Relaxed structures from a DFT study of Sn on Si's site at the C core of the 90° Shockley partial in SiC (F-43m)

They can include metastable forms and reference structures, such as a clean host or a free molecule. Learned potentials proposed many of the starting structures, and made any amorphous part.

The host after the guest has left (288 C and 288 Si atoms), relaxed in r2SCAN:
576
Lattice="15.0888 -15.1411 0.0158 16.9147 15.1411 -0.0209 0 0 12.3218" pbc="T T T"
C 15.715 -12.931 0.025
Si 17.464 -12.294 0.023
C 12.071 -10.4 0.021
C 17.396 -10.41 0.017
Si 13.847 -9.776 0.02
Si 19.147 -9.762 0.008
C 8.46 -7.856 0.021
C 13.821 -7.884 0.016
C 19.124 -7.896 0.007
Si 15.6 -7.268 0.015
Si 10.253 -7.222 0.011
C 15.62 -5.382 0.015
Si 17.399 -4.775 0.014
Si 6.599 -4.694 0.018
Si 12.087 -4.707 0.01
C 17.475 -2.897 0.019
C 27.796 -2.855 0.035
C 6.522 -2.804 0.015
C 12.188 -2.817 0.009
Si 19.252 -2.33 0.034
Si 2.87 -2.2 0.021
Si 14.023 -2.196 0.012
Si 29.529 -2.211 0.021
C 2.616 -0.313 0.045
C 14.296 -0.313 0.012
C 29.311 -0.318 0.021
Si 0.812 0.319 0.022
Si 16.1 0.316 0.013
Si 27.492 0.312 0.033
Si 6.053 0.357 0.028
C 16.298 2.205 0.007
C 27.29 2.207 0.019
C 11.079 2.353 -0.002
Si 18.114 2.82 0.008
Si 23.673 2.811 0.038
Si 29.066 2.845 0.008
Si 12.832 2.907 0.005
C 18.172 4.717 0.001
C 23.612 4.715 0.022
C 12.871 4.775 0.005
Si 19.972 5.336 -0.007
Si 14.634 5.384 0.003
Si 25.395 5.37 0.009
C 19.976 7.24 -0.002
C 14.634 7.264 0.003
Si 11.094 7.875 0.007
Si 16.401 7.888 -0.001
Si 21.763 7.882 0.006
C 11.058 9.746 0.022
C 16.357 9.777 -0.001
C 21.731 9.785 0.001
Si 12.799 10.397 0.011
Si 18.124 10.405 -0.003
C 18.023 12.295 -0.004
Si 24.306 -2.268 0.081
Si 10.917 0.507 0.145
C 19.667 -0.503 0.227
C 24.089 -0.371 0.211
C 21.192 -0.521 0.99
Si 8.818 0.508 1.175
Si 21.702 -2.35 1.428
C 20.036 -10.377 1.537
C 21.774 -7.891 1.535
Si 23.541 -7.287 1.538
C 23.523 -5.436 1.527
Si 9.365 -4.655 1.517
C 9.405 -2.728 1.458
Si 11.331 -2.146 1.536
Si 30.188 0.323 1.545
C 3.267 2.222 1.546
C 13.656 2.224 1.546
C 18.991 2.16 1.531
C 8.456 2.321 1.473
Si 15.437 2.849 1.546
Si 20.865 2.755 1.477
Si 4.989 2.896 1.526
Si 10.207 2.953 1.53
C 15.503 4.738 1.542
C 20.875 4.678 1.514
C 10.223 4.803 1.537
Si 6.701 5.394 1.511
Si 11.991 5.395 1.542
Si 17.286 5.361 1.537
C 22.677 7.247 1.547
C 11.983 7.262 1.544
C 17.294 7.254 1.538
Si 13.743 7.889 1.541
Si 19.076 7.882 1.535
C 13.7 9.769 1.542
C 19.039 9.781 1.538
Si 15.454 10.403 1.538
Si 20.819 10.426 1.54
C 15.358 12.291 1.535
Si 17.103 12.93 1.535
C 16.895 14.822 1.536
C 13.067 -12.924 1.568
Si 14.827 -12.296 1.567
C 14.745 -10.409 1.561
Si 11.169 -9.766 1.565
Si 16.508 -9.785 1.558
C 11.145 -7.861 1.556
C 16.478 -7.907 1.555
Si 18.242 -7.29 1.551
Si 7.551 -7.224 1.563
Si 12.936 -7.243 1.558
C 18.244 -5.428 1.553
C 7.549 -5.293 1.554
C 12.958 -5.346 1.558
Si 20.01 -4.851 1.553
Si 25.258 -4.773 1.572
Si 14.756 -4.735 1.557
C 20.018 -3.024 1.561
C 25.191 -2.885 1.609
C 3.821 -2.818 1.565
C 14.849 -2.843 1.562
Si 16.654 -2.224 1.559
Si 26.903 -2.222 1.582
Si 5.607 -2.147 1.578
C 5.338 -0.26 1.625
C 11.756 -0.295 1.597
C 16.875 -0.335 1.566
C 26.649 -0.333 1.611
Si 3.483 0.337 1.577
Si 13.499 0.331 1.568
Si 18.673 0.271 1.589
C 24.588 2.167 1.62
Si 26.377 2.828 1.575
C 26.3 4.731 1.551
Si 22.681 5.32 1.555
Si 24.779 0.275 1.776
Si 21.23 0.226 2.839
C 9.094 -0.274 2.902
Si 22.639 -4.828 3.045
C 22.616 -2.982 2.983
Si 8.597 -2.101 3.031
C 21.701 2.104 3.019
Si 7.586 2.946 3.023
C 7.586 4.8 3.046
C 15.725 -12.93 3.107
Si 17.474 -12.293 3.107
C 12.079 -10.396 3.105
C 17.401 -10.411 3.098
Si 13.853 -9.772 3.102
Si 19.155 -9.774 3.09
C 8.447 -7.875 3.103
C 13.826 -7.881 3.097
C 19.129 -7.906 3.089
Si 15.605 -7.263 3.095
Si 20.894 -7.295 3.084
Si 10.241 -7.221 3.093
C 15.626 -5.375 3.095
C 20.89 -5.446 3.085
C 10.251 -5.296 3.081
Si 17.406 -4.759 3.091
Si 12.072 -4.699 3.098
Si 6.65 -4.637 3.101
C 17.485 -2.873 3.097
C 27.826 -2.871 3.091
C 12.15 -2.801 3.109
C 6.642 -2.67 3.102
Si 19.263 -2.271 3.089
Si 2.864 -2.203 3.1
Si 14.002 -2.191 3.106
C 19.462 -0.378 3.119
C 2.628 -0.312 3.102
C 14.272 -0.307 3.132
C 29.368 -0.318 3.083
Si 0.831 0.32 3.092
Si 16.07 0.32 3.117
Si 27.567 0.318 3.083
Si 10.866 0.352 3.102
C 11.022 2.243 3.066
C 16.294 2.208 3.086
C 27.314 2.212 3.104
C 5.83 2.347 3.079
Si 23.596 2.705 3.132
Si 18.107 2.828 3.071
Si 12.798 2.861 3.082
Si 29.08 2.852 3.093
C 12.85 4.745 3.081
C 18.172 4.724 3.072
C 23.572 4.654 3.106
Si 19.974 5.337 3.058
Si 25.372 5.34 3.091
Si 9.346 5.407 3.072
Si 14.624 5.368 3.081
C 19.984 7.25 3.071
C 9.335 7.264 3.07
C 14.627 7.252 3.08
Si 11.097 7.878 3.08
Si 16.397 7.882 3.078
Si 21.776 7.898 3.081
C 11.066 9.746 3.084
C 16.354 9.771 3.078
C 21.761 9.824 3.079
Si 12.812 10.389 3.08
Si 18.121 10.402 3.077
C 18.021 12.293 3.076
Si 14.463 12.929 3.074
Si 24.313 -2.322 3.184
Si 6.018 0.496 3.228
C 23.916 -0.499 3.578
C 22.3 -0.492 4.2
Si 8.111 0.511 4.262
Si 21.889 -2.314 4.533
C 14.749 -10.405 4.643
C 20.036 -10.371 4.639
Si 11.163 -9.77 4.641
Si 16.515 -9.777 4.639
C 11.143 -7.865 4.633
C 16.49 -7.891 4.635
C 21.779 -7.888 4.623
Si 18.259 -7.264 4.628
Si 23.54 -7.27 4.621
Si 7.546 -7.23 4.641
Si 12.936 -7.244 4.635
C 18.278 -5.385 4.628
C 23.526 -5.407 4.606
C 7.546 -5.299 4.64
C 12.962 -5.349 4.633
Si 20.052 -4.779 4.619
Si 25.284 -4.802 4.648
Si 9.359 -4.659 4.633
Si 14.762 -4.732 4.635
C 20.121 -2.903 4.612
C 3.803 -2.837 4.635
C 14.862 -2.843 4.639
C 9.396 -2.731 4.631
Si 26.95 -2.252 4.625
Si 16.667 -2.212 4.637
Si 5.572 -2.148 4.639
C 26.785 -0.357 4.587
C 16.905 -0.326 4.647
Si 18.704 0.3 4.638
Si 30.204 0.319 4.625
C 3.262 2.223 4.637
C 13.644 2.227 4.63
C 18.963 2.189 4.613
C 8.447 2.32 4.558
Si 15.434 2.848 4.626
Si 20.801 2.792 4.565
Si 26.37 2.821 4.648
Si 4.986 2.903 4.631
Si 10.202 2.906 4.604
C 15.5 4.737 4.623
C 20.857 4.698 4.598
C 26.293 4.723 4.63
C 10.22 4.774 4.607
Si 22.664 5.324 4.625
Si 6.705 5.394 4.599
Si 11.986 5.384 4.621
Si 17.286 5.358 4.617
C 22.671 7.249 4.622
C 11.98 7.255 4.62
C 17.292 7.25 4.618
Si 13.743 7.879 4.62
Si 19.074 7.876 4.614
C 13.703 9.756 4.617
C 19.035 9.772 4.616
Si 15.456 10.398 4.619
Si 20.813 10.416 4.618
C 15.363 12.287 4.616
Si 17.109 12.929 4.619
C 16.918 14.823 4.62
C 13.069 -12.928 4.655
Si 14.831 -12.296 4.651
C 25.252 -2.95 4.673
Si 11.285 -2.149 4.665
C 5.166 -0.286 4.696
C 11.57 -0.264 4.71
Si 3.422 0.329 4.663
Si 13.428 0.345 4.668
C 24.587 2.13 4.707
Si 25.016 0.25 4.894
Si 21.492 0.268 5.946
C 7.83 -0.283 5.974
Si 22.685 -4.778 6.149
C 22.734 -2.888 6.119
Si 19.321 -2.229 6.146
Si 8.316 -2.136 6.105
C 19.616 -0.348 6.111
Si 27.574 0.274 6.129
C 21.705 2.157 6.088
Si 7.595 2.932 6.11
C 7.585 4.787 6.132
Si 19.965 5.339 6.148
Si 9.346 5.393 6.144
C 9.335 7.25 6.142
C 15.724 -12.928 6.193
Si 17.47 -12.289 6.189
C 12.066 -10.408 6.183
C 17.403 -10.402 6.18
Si 13.846 -9.775 6.182
Si 19.154 -9.749 6.171
C 8.446 -7.876 6.182
C 13.825 -7.881 6.177
C 19.138 -7.876 6.168
Si 15.608 -7.256 6.175
Si 20.905 -7.26 6.161
Si 10.242 -7.234 6.173
C 15.637 -5.366 6.174
C 20.919 -5.387 6.16
C 10.267 -5.323 6.16
Si 6.598 -4.695 6.179
Si 12.083 -4.711 6.173
Si 17.423 -4.741 6.168
C 17.524 -2.852 6.166
C 27.83 -2.905 6.166
C 6.521 -2.804 6.177
C 12.185 -2.819 6.174
Si 2.871 -2.202 6.187
Si 14.021 -2.195 6.179
C 2.623 -0.314 6.215
C 14.289 -0.311 6.185
C 29.37 -0.332 6.163
Si 0.825 0.319 6.197
Si 16.087 0.321 6.18
Si 6.054 0.358 6.191
C 16.292 2.209 6.171
C 27.287 2.169 6.184
C 5.882 2.252 6.156
C 11.082 2.352 6.162
Si 18.099 2.833 6.159
Si 23.562 2.757 6.182
Si 29.061 2.837 6.175
Si 12.835 2.907 6.17
C 18.167 4.724 6.16
C 23.562 4.682 6.17
C 12.872 4.776 6.166
Si 25.362 5.338 6.167
Si 14.637 5.382 6.167
C 19.973 7.241 6.156
C 14.633 7.263 6.165
Si 11.098 7.863 6.163
Si 16.402 7.884 6.163
Si 21.761 7.88 6.162
C 11.067 9.725 6.176
C 16.356 9.773 6.163
C 21.73 9.784 6.16
Si 12.814 10.366 6.158
Si 18.124 10.402 6.16
C 18.025 12.292 6.162
Si 14.461 12.913 6.157
Si 24.509 -2.322 6.275
Si 10.922 0.507 6.316
C 25.048 -0.507 6.698
Si 8.821 0.507 7.338
C 26.569 -0.487 7.502
C 22.154 -0.376 7.535
C 9.407 -2.727 7.62
C 8.457 2.32 7.635
C 13.064 -12.932 7.729
Si 14.825 -12.296 7.729
C 14.746 -10.407 7.721
C 20.036 -10.373 7.699
Si 11.14 -9.798 7.722
Si 16.512 -9.775 7.718
C 11.133 -7.881 7.716
C 16.491 -7.888 7.714
C 21.773 -7.887 7.697
Si 12.931 -7.251 7.718
Si 18.26 -7.257 7.709
Si 23.54 -7.292 7.696
Si 7.548 -7.226 7.723
C 18.283 -5.376 7.707
C 23.528 -5.445 7.688
C 7.548 -5.294 7.715
C 12.962 -5.349 7.717
Si 20.055 -4.76 7.699
Si 9.365 -4.656 7.678
Si 14.766 -4.73 7.715
C 20.132 -2.875 7.689
C 3.82 -2.819 7.729
C 14.872 -2.836 7.719
Si 21.904 -2.268 7.653
Si 26.943 -2.321 7.712
Si 16.689 -2.21 7.709
Si 5.606 -2.147 7.741
Si 11.336 -2.145 7.701
C 16.949 -0.325 7.71
Si 3.485 0.338 7.744
Si 13.516 0.333 7.745
Si 18.775 0.301 7.688
Si 30.169 0.314 7.711
C 3.269 2.223 7.71
C 13.664 2.226 7.716
C 18.984 2.187 7.695
Si 26.281 2.734 7.711
Si 15.448 2.847 7.72
Si 20.816 2.798 7.663
Si 4.99 2.898 7.688
Si 10.207 2.953 7.691
C 15.507 4.737 7.711
C 20.863 4.701 7.687
C 26.255 4.674 7.703
C 10.223 4.803 7.697
Si 22.667 5.329 7.712
Si 6.701 5.397 7.672
Si 11.991 5.393 7.704
Si 17.292 5.355 7.709
C 17.295 7.25 7.706
C 11.982 7.258 7.708
C 22.673 7.252 7.705
Si 13.742 7.884 7.707
Si 19.077 7.878 7.701
C 13.697 9.763 7.71
C 19.039 9.777 7.702
Si 15.451 10.398 7.704
Si 20.819 10.424 7.702
C 15.353 12.284 7.704
Si 17.098 12.927 7.702
C 16.883 14.819 7.707
Si 25.277 -4.84 7.753
C 25.248 -3.005 7.818
C 5.339 -0.261 7.789
C 11.768 -0.292 7.769
C 24.397 2.114 7.766
Si 23.906 0.239 7.914
C 9.096 -0.274 9.065
Si 21.362 0.266 9.099
Si 19.153 -9.769 9.248
C 19.128 -7.898 9.247
Si 20.89 -7.283 9.239
C 20.888 -5.425 9.238
C 10.255 -5.295 9.24
Si 22.651 -4.851 9.221
Si 17.421 -4.744 9.248
C 22.652 -3.027 9.188
C 17.522 -2.856 9.247
Si 19.311 -2.235 9.236
Si 8.599 -2.1 9.192
C 29.253 -0.33 9.213
Si 27.376 0.273 9.182
C 21.692 2.149 9.213
C 11.023 2.245 9.228
C 27.256 2.171 9.233
C 5.831 2.346 9.239
Si 29.044 2.824 9.236
Si 7.585 2.944 9.182
Si 12.799 2.864 9.245
C 12.85 4.746 9.245
C 7.585 4.797 9.205
Si 19.982 5.337 9.242
Si 25.367 5.339 9.247
Si 9.345 5.403 9.231
Si 14.624 5.369 9.248
C 19.987 7.249 9.241
C 9.333 7.256 9.231
C 14.625 7.255 9.248
Si 16.396 7.881 9.245
Si 21.778 7.9 9.245
C 16.35 9.771 9.245
C 21.762 9.824 9.241
Si 18.118 10.401 9.242
C 18.015 12.292 9.241
Si 14.438 12.922 9.239
C 15.722 -12.93 9.268
Si 17.471 -12.292 9.267
C 12.06 -10.417 9.259
C 17.4 -10.409 9.257
Si 13.842 -9.782 9.259
C 8.448 -7.875 9.26
C 13.824 -7.886 9.256
Si 15.607 -7.26 9.254
Si 10.241 -7.223 9.252
C 15.637 -5.37 9.253
Si 12.078 -4.699 9.257
Si 6.651 -4.636 9.261
C 27.808 -2.88 9.281
C 12.163 -2.8 9.268
C 6.643 -2.67 9.263
Si 24.339 -2.35 9.338
Si 2.86 -2.204 9.263
Si 14.024 -2.189 9.264
C 2.619 -0.312 9.267
C 14.328 -0.306 9.298
C 19.58 -0.35 9.252
Si 0.816 0.319 9.258
Si 16.158 0.314 9.29
Si 10.869 0.354 9.264
C 16.321 2.202 9.263
Si 18.135 2.81 9.263
Si 23.557 2.771 9.296
C 18.184 4.712 9.251
C 23.563 4.69 9.27
Si 11.097 7.862 9.255
C 11.067 9.718 9.276
Si 12.803 10.378 9.257
Si 6.019 0.496 9.389
C 23.868 -0.521 9.669
C 22.385 -0.528 10.391
Si 8.111 0.511 10.423
Si 21.868 -2.341 10.707
C 8.446 2.32 10.718
C 13.046 -12.932 10.801
Si 14.816 -12.303 10.804
C 14.74 -10.412 10.8
C 20.033 -10.374 10.797
Si 11.165 -9.769 10.799
Si 16.508 -9.782 10.797
C 11.146 -7.863 10.792
C 16.484 -7.897 10.795
C 21.772 -7.893 10.777
Si 18.252 -7.27 10.788
Si 23.538 -7.287 10.784
Si 7.552 -7.223 10.801
Si 12.938 -7.245 10.794
C 18.268 -5.391 10.79
C 23.518 -5.435 10.778
C 7.55 -5.295 10.8
C 12.966 -5.349 10.791
Si 20.039 -4.786 10.78
Si 25.262 -4.797 10.825
Si 9.364 -4.655 10.792
Si 14.766 -4.734 10.793
C 20.094 -2.902 10.783
C 3.803 -2.837 10.795
C 14.877 -2.843 10.796
C 9.4 -2.729 10.79
Si 16.692 -2.221 10.798
Si 26.9 -2.242 10.818
Si 5.572 -2.148 10.799
Si 11.292 -2.147 10.821
C 17.02 -0.34 10.844
C 26.674 -0.348 10.803
Si 3.421 0.329 10.822
Si 13.445 0.345 10.82
Si 30.125 0.315 10.776
C 3.26 2.222 10.795
C 13.648 2.228 10.789
C 19.032 2.165 10.822
C 24.59 2.169 10.827
Si 15.441 2.845 10.79
Si 20.871 2.777 10.782
Si 26.366 2.827 10.791
Si 4.985 2.901 10.79
Si 10.2 2.908 10.765
C 15.502 4.735 10.786
C 20.879 4.693 10.786
C 26.299 4.729 10.785
C 10.219 4.774 10.769
Si 22.678 5.341 10.803
Si 6.701 5.391 10.755
Si 11.985 5.383 10.786
Si 17.289 5.354 10.784
C 17.294 7.248 10.782
C 11.98 7.252 10.792
C 22.676 7.259 10.79
Si 13.739 7.885 10.789
Si 19.075 7.876 10.78
C 13.695 9.768 10.795
C 19.035 9.772 10.778
Si 15.449 10.405 10.785
Si 20.813 10.416 10.78
C 15.346 12.296 10.784
Si 17.094 12.931 10.78
C 16.87 14.824 10.773
C 25.201 -2.929 10.871
C 5.165 -0.287 10.855
C 11.58 -0.262 10.864
Si 18.89 0.267 10.882
Si 24.892 0.274 10.96
C 7.828 -0.283 12.133
Si 22.339 0.253 12.127
Si 20.89 -7.288 12.318
C 20.885 -5.431 12.321
C 10.272 -5.315 12.32
Si 22.644 -4.83 12.312
C 22.626 -2.982 12.286
Si 8.317 -2.136 12.264
C 21.892 2.143 12.266
C 5.881 2.251 12.315
Si 7.594 2.932 12.27
C 7.583 4.787 12.291
Si 9.346 5.393 12.307
C 9.335 7.249 12.308
